Crystal  Space group  System  Theory  Calculated band gap [eV]
MgCuGaTe3  Cm  on the lattice of MgCuInTe3  N12  0.2
Pb2Cd3S4Se  R3m, No. 160  -  DFT (LDA)  0.7